Computed values

Formula	Symmetry	Case	Theory	Result
PrRe4Si2	No. 65	wavelength: 633, thickness: 10	PBEsol, from the optical spectrum	free-carrier plasma energy 3.86 eV
LiBC4N4	P-43m	-	perturbation theory (r²SCAN)	ε∞ used in AMSET 2.1
CdAl4As4Se	No. 8	temperature: 300	r²SCAN+rVV10	c-axis lattice thermal conductivity at 300 K from the Boltzmann transport equation with r2SCAN 9.68 W m-1 K-1
LaTeI	No. 62	-	HSE06	calculated VBM–CBM gap 2.75 eV